TASK predicts that rhombohedral In5Ga2As2Sb5 (R3m) has a calculated band-gap energy of 0.0 eV.
HSE06 gives monoclinic Au9NiAg2 (C2/m) (remark: doubtful: it includes the strain energy of another functional's geometry) a formation enthalpy of 0.0 eV/atom.
r2SCAN gives NbMoInC (P-3m1) a compression modulus of 172 GPa.
revM11 predicts that hexagonal Te2Se (P63mc) (uniaxial [0001] strain of +1.5%) has a calculated band-gap energy of 4.4 eV.
SevenNet-l3i5 (machine-learned potential) predicts that orthorhombic Sn3Pb3Cd2S8 (Pmm2) (uniaxial [100] strain of +1.5%) has an atomic volume of 25 A^3/atom.
r2SCAN gives hexagonal GaAgSc (P-6m2) a cell length a of 4.479 Å, a c-axis lattice parameter of 3.179 Å, a theoretical density of 6.692 g/cm^3 and an average nearest-neighbor distance ⟨dNN⟩ of 2.736 Å.
PBEsol+DMFT gives orthorhombic IrRu (Pmma) a max. long-lived d moment (PM state) of 0.105 Bohr magnetons, a maximum equal-time d-shell moment of 1.579 Bohr magnetons and a quasiparticle mass renormalisation of 1.112.
PBEsol predicts that rhombohedral WC2 (R-3m) has an elastic-constant Debye temperature TD of 446.5 K.